Computed values

We ran harmonic transition-state theory on rev-vdW-DF2 on the reaction RuO(cymene)* → Ru(cymene)* + O* on Ru(10-15) precovered with 8.9 O per nm² (1.69 nm² cell, cymene: p-cymene) (remark: this method missed its lab check on clean surfaces' barriers; the layer rearranges into a lower form than its reference; the layer has a lower arrangement that the search missed; the search may have missed a lower arrangement of the layer) and found that its log₁₀(k_−1/s⁻¹), reverse step, per site with θ = 1 for each reacting adsorbate, T = 300 °C is 3.4. We ran r2SCAN+rVV10 on the ligand transfer O* + POCl3 → O-POCl2* + Cl*, which hands Cl to a top Si atom (originally bonded to 4 O) on amorphous SiO2 bearing 1.4 free OH groups per nm² (periodic surface cell, 1.45 nm² in area) (remark: one patch of a glass that a learned potential made; the site is in a strained three-membered ring; the surface is metastable, as it has a lower form) and found that its length of the newly formed Cl-Si bond in the product is 2.07 Å and its length of the newly formed P-O bond in the product is 1.55 Å. When interstitial Pt (Pt_i) in rhombohedral barium metatitanate is calculated with r2SCAN with HSE06 band edges (remark: a lower state may be missing; such peaks were too low in GaN), the photoluminescence peak energy for radiative recombination of a conduction-band electron with the defect in charge state +3 is 2.17 eV. When an In atom (bonded to 6 O; 2.65 Å from the defect) at interstitial H (charge +1; as a hydroxyl; nearest metals Zn at 2.3 Å, In at 2.6 Å, In at 2.6 Å, In at 2.6 Å and In at 3.0 Å) in a-InGaZnO (In:Ga:Zn = 3:1:1) is calculated with LAK on r2SCAN geometries (remark: such values missed their lab check, which had only other elements; a learned potential made the glass; the structure isn't a minimum in HSE06; includes a lasting rearrangement of the glass), the ¹¹⁵In NQCC (C_Q) is -176 MHz. When the reaction SiCl4 → SiCl3* + Cl* (dissociative adsorption) on bare α-Al2O3(0001) (simulation box cross-sectional area: 1.37 nm2) is calculated with r2SCAN+rVV10, the slab HOMO energy vs. vacuum before reaction is -6.70 eV, the lowest unoccupied orbital energy of the unreacted slab on the vacuum scale is -1.34 eV and the Δμ_⊥ per cell (TS minus unreacted surface, positive toward vacuum) is 0.03 e Å. When splitting of CF3C(O)CO* into co-products CF3CO* and CO* on the (100) face of iridium is calculated with optB88-vdW//rev-vdW-DF2 (remark: not checked against measurements), the reaction energy for separately adsorbed reactants and products is -1.57 eV. We ran r2SCAN+rVV10 on one triplet O2 molecule in amorphous Na2Si2O5 (at one cell's bottleneck, in a ring of 2 Na, 5 Si and 7 O atoms, centred 2.02 Å from the nearest atom of the undisturbed glass, closest contact O to O 2.37 Å) (remark: a learned potential made the glass; bonds of the glass change; the search can miss sites where the gas takes an electron or reacts; a lower path may be missing) and found that its jump distance is 4.7 Å, its max. net displacement of a matrix atom in the diffusion jump is 1.0 Å, its migration energy E_m for that individual jump from its shallower side, computed with coarser settings is 0.20 eV and its energy barrier for that single jump from its lower-energy side at coarser settings is 1.47 eV. When gaseous Ir(acac)(chd) (name: (acetylacetonato)(1,3-cyclohexadiene)iridium) is calculated with G0W0@ωB97X-D3(BJ)//ωB97X-D3(BJ) (remark: not checked against measurements), the electron binding energy of occupied level 13, numbered downward from the highest with degenerate levels taken together is 14.0 eV, the electron binding energy of occupied level 14, numbered downward from the highest with degenerate levels taken together is 14.3 eV, the electron binding energy of occupied level 15, numbered downward from the highest with degenerate levels taken together is 14.5 eV, the electron binding energy of occupied level 16, numbered downward from the highest with degenerate levels taken together is 15.0 eV, the electron binding energy of occupied level 17, numbered downward from the highest with degenerate levels taken together is 15.3 eV and the electron binding energy of occupied level 18, numbered downward from the highest with degenerate levels taken together is 16.1 eV. We ran LAK on r2SCAN geometries on an O atom (bonded to 3 Ga; 2.85 Å from the defect) at an O vacancy holding one H (charge -1; as H on metal; the missing O was bonded to 2 Ga and 1 Zn; nearest metals Ga at 1.3 Å, Ga at 1.7 Å, Zn at 2.1 Å, Ga at 3.0 Å and Ga at 3.5 Å) in a-InGaZnO (In:Ga:Zn = 1:4:1) (remark: such values missed their lab check; a learned potential made the glass; metals trap two of the electrons, and in HSE06 such forms are almost never as stable as charge +1) and found that its ¹⁷O quadrupole coupling constant (C_Q) is 5.85 MHz. When interstitial Os (Os_i) in cubic TaC (tantalum(IV) carbide) (space group Fm-3m) is calculated with DFT-r2SCAN, the net Bader charge of osmium is 0.00 e, the Os site moment, m(Os) is 0 μB, the Ω_rel is 26.6 Å^3, the closest Os-C contact is 1.98 Å and the closest Os-Ta contact is 2.24 Å. We ran PBEsol on HSE06 geometries on the Li-vacancy pair (Li_i–v_Si) in diamond cubic elemental silicon (space group Fd-3m) (charge +1, spin 1, about C3v symmetry, nucleus: Si with 4 Si at 2.36 Å, 5.82 Å from the atom with the most spin, mean of 3 alike) and found that its net unpaired spin inside the atomic Voronoi polyhedron is 0.012 electrons. We ran binary-encounter-Bethe (BEB) theory on G0W0 levels//ωB97X-D3(BJ) on gaseous tBuI (name: tert-butyl iodide) (remark: not checked against measurements) and found that its total electron ionization cross section at 10 eV is 0.308 Å², its total electron ionization cross section at 12 eV is 1.37 Å², its total electron ionization cross section at 15 eV is 3.47 Å², its total electron ionization cross section at 20 eV is 7.51 Å², its total electron ionization cross section at 30 eV is 13.0 Å² and its total electron ionization cross section at 50 eV is 16.8 Å². When V_O + N near the interface of amorphous SiO2 on single-layer MoS2 (1.8 Å into the a-SiO2 from interface 1) is calculated with HSE06+D3(BJ) (remark: one site in one model; not checked against measurements), the binding energy with respect to atomic N (positive = exothermic binding), q = 0 → 0 is 5.45 eV, the binding energy relative to a free N atom, positive if bound, Fermi level at the gap center of 1L MoS2 is 5.50 eV and the N binding energy vs. the free atom, positive when bound, E_F at the 1L-MoS2 CBM is 6.56 eV. We ran HSE06 on r2SCAN+rVV10 geometries on polar orthorhombic (Pca21) HfO2 with Gd on 6.25% of the cation sites and compensating vacancies on 1.56% of the O sites ((111) film at +3% biaxial strain, one quasi-random Hf30Gd2O63 cell, uniform polarization reversal through the tetragonal structure) (remark: the tetragonal structure is no minimum here, so the path may pass by others; 4f levels left out) and found that its theoretical electronic band gap (at the transition state) is 5.0 eV. When an O atom (bonded to 4 In at 2.08 to 2.22 Å) in In-Ga-O in the amorphous phase (In:Ga at. ratio 2:1) (pristine structure from quench run 6) is calculated with LAK on r2SCAN geometries (remark: such values missed their lab check; a learned potential made the glass; the sign means little, as η is near 1), the ¹⁷O quadrupole coupling constant (C_Q) is -1.67 MHz. When the etch step (*N)3SiF + HF(g) + HF(g) → (*N)2SiF2 + *NH + HF(g) (HF breaking the Si-N back bond, with a second HF as the proton's relay) on β-Si3N4(10-10) with 4.5 × 10¹⁴ NH2/cm² and 4.5 × 10¹⁴ NH/cm² (simulation box with 1.32 nm² in-plane area) is calculated with HSE06-D3(BJ)//r2SCAN+rVV10, the theoretical initial thin-slab band gap including surface states is 4.85 eV, the slab HOMO energy vs. vacuum before the reaction step is -5.67 eV, the slab conduction band minimum (CBM) including surface states, relative to vacuum, before reaction is -0.82 eV, the theoretical band gap E_g of the thin slab after reaction (surface states included, any gas-phase product removed) is 4.78 eV, the E_HOMO of the reacted slab (E_vac = 0, any gas product removed) is -5.63 eV and the vacuum-aligned lowest unoccupied level of the product slab, free of gaseous products is -0.85 eV.